At the r²SCAN+D3(BJ)-ATM level, the (11-20) surface of NaLi4NBr2 (R-3m) (3.8 Å film) shows an electron affinity of 1.76 eV.
At the r2SCAN meta-GGA level, PoGa2Se4 (101) (I4/m) (9.7 Å slab) shows an electron affinity of 4.24 eV.